Q: What does HSE06 hybrid DFT give for 2H-WSe2 (P63/mmc) (-3% biaxial strain in the (0001) plane, other dimensions held) (remark: doubtful: the step to a band edge, which was taken from another method's bands, may not hold here)?
A: The theoretical E_gap is 1.30 eV.
In the lab, unstrained WSe2 (P63/mmc) shows a band gap of 1.2 eV (indirect).

Q: What does HSE06+D3(BJ) give for Al1 B2 N3 (Cmc2_1) (strained +2.4% in shear between [010] and [001])?
A: The theoretical E_gap is 5.52 eV.

Task: estimate the PBE0@PBE result for SnGe3O8 (C2/m) (on the lattice of SnSi3O8).
Answer: theoretical E_gap 6.27 eV

Task: estimate the DFT (PBEsol) result for Nb1 O6 Ru1 Sr2 (I4/m) (ε_[110] = -2%, uniaxial).
Answer: theoretical E_gap 0.00 eV

Q: What does DFT (PBEsol) give for MgZnSnO4 (Imma) (+2.4% biaxial strain in the (001) plane)?
A: The theoretical E_gap is 0.81 eV.

Q: What does PBE0@PBE give for Se1 Te2 Zn3 (I-4m2) (ε_[001] = -1.2%, uniaxial)?
A: The theoretical E_gap is 2.73 eV.

Q: What does DFT (PBEsol) give for Mo2Si3Ge (Amm2)?
A: The theoretical E_gap is 0.00 eV.

Q: What does optB88-vdW give for germanium monosulfide (GeS) (F-43m) (remark: doubtful: so small a gap may close between the k-points)?
A: The theoretical E_gap is 0.09 eV.
Experiment gives GeS (Pnma) a band gap of 1.77 eV (298 K).